Computed values

r2SCAN+U+rVV10 run on KAg2MoBr8 [P-1, no. 2] finished: EFG V_zz (Mo) = 5.72 ×10²¹ V/m², asymmetry parameter of the electric field gradient at Mo = 0.38, Mo quadrupolar coupling constant C_Q (absolute value) = 3.04 MHz, Mo NQR frequency ν_NQR (highest line) = 0.888 MHz
r²SCAN run on Ca4RhCu3 [Pmm2, no. 25] finished: free-carrier plasma energy without interband screening = 3.63 eV, smallest principal Drude plasma energy ħω_p = 2.60 eV, lowest-energy plasmon = 6.49 eV, localised surface plasmon Q factor (−ε_1/ε_2) for 633 nm light = 0.37, solar absorptance of an opaque sample = 40 %, VLT (10 nm film) = 37 %
r²SCAN run on LuRhIn5 [P4/mmm] finished: ω_p = 5.02 eV, rms band velocity at the Fermi level = 8.27 ×10⁵ m/s, product of electrical resistivity ρ and carrier mean free path λ = 17.0 ×10⁻¹⁶ Ω m², min. plasma freq. = 4.15 eV, largest principal value of ω_p = 5.40 eV, electrical resistivity times electron mean free path (ρ·λ) for transport along the best axis = 15.1 ×10⁻¹⁶ Ω m²
r2SCAN+U run on MgCr2O2(PO4)2 [Fddd, no. 70] finished: shortest P–O distance = 1.53 angstrom, shortest Cr–O distance = 1.78 angstrom, shortest Mg–O distance = 2.20 angstrom
r²SCAN run on Ge2SbO6 [C2/c] finished: compression modulus = 59 GPa
r2SCAN+rVV10 run on C5H7N3O2 [P-1, no. 2] finished: elastic modulus c44 = 10.2 GPa, elastic modulus c55 = 15.4 GPa, elastic modulus c66 = 4.2 GPa, elastic modulus c14 = 3.3 GPa, elastic modulus c15 = 2.5 GPa, elastic modulus c16 = 1.0 GPa
r²SCAN run on HgPtAsO6 [P-31c, no. 163] finished: electronic density of states N(E_F) with SO coupling = 0.43 per eV per atom
r²SCAN run on Zr4SnC2S [P-6m2, no. 187] finished: compression modulus = 151 GPa
HSE06 run on EuWF6 [C2/m, no. 12] finished: computed bandgap energy = 0.40 eV
r²SCAN run on KTl2AlF6 [Fm-3m] finished: cell volume per atom = 16.2 Å^3/atom
r2SCAN+rVV10 run on C6H14ClNO [P21, no. 4] finished: computed minimum direct band gap = 5.66 eV
HSE06 run on SrAu2Ge [Cmcm, no. 63] finished: computed bandgap energy = 0.00 eV
r²SCAN run on Na2MgNpS4 [P2/m] finished: hole effective mass at 5° from the a axis = 2.1 m_0, hole eff. mass (b direction) = 2.1 m_0, m_h at 5° to the (001) plane normal = 15 m_0
r²SCAN run on NbCrB3 [Cmcm, no. 63] finished: net spin moment = 0.00 μ_B/atom
r²SCAN run on Hf3Mo2Au [P4/mmm] finished: mean Bader charge on hafnium atoms = 1.23 e, mean Bader charge on molybdenum atoms = -1.10 e, mean Bader charge on gold atoms = -1.48 e
r²SCAN run on Ba2SrB18 [P4/mmm, no. 123] finished: interband transition threshold = 1.92 eV, solar absorptance of an opaque sample = 72 %, VLT (10 nm film) = 56 %, width of the photon-energy range with hyperbolic dispersion = 0.00 eV, average interband ε₂ between 800 and 2500 nm = 0.04
r2SCAN+rVV10 run on Cs4HClF2 [P2/m, no. 10] finished: cell volume per atom = 31.2 Å^3/atom
r2SCAN+rVV10 run on Tl2MnUTe4 [P2/m, no. 10] finished: EFG V_zz (Mn) = 1.37 ×10²¹ V/m², asymmetry parameter of the electric field gradient at Mn = 0.32, Mn quadrupolar coupling constant C_Q (absolute value) = 10.9 MHz, Mn NQR frequency ν_NQR (highest line) = 3.21 MHz
HSE06 run on kröhnkite-type Na2Mn(SO4)2·2H2O finished: computed minimum direct band gap = 6.01 eV
r²SCAN run on MgCuSi2As4 [I-4, no. 82] finished: small-sphere absorption in water over the 400–700 nm range = 5.4 μm²/μm³, small-sphere absorption in water over the 700–1350 nm range = 8.9 μm²/μm³
r²SCAN run on Mg2PdCu2 [R-3m, no. 166] finished: width of the photon-energy range with hyperbolic dispersion = 0.00 eV, average interband ε₂ between 800 and 2500 nm = 43
r²SCAN run on WMnRu2 [Fm-3m, no. 225] finished: J_s = 0.97 T, P(E_F) = -1 %
r2SCAN+U run on Ca2SnVO6 [P21/c] finished: cell volume per atom = 11.6 Å^3/atom
r²SCAN run on Ca4Cu3Zn2As5 [P63/mmc, no. 194] finished: formation energy = -0.90 eV per atom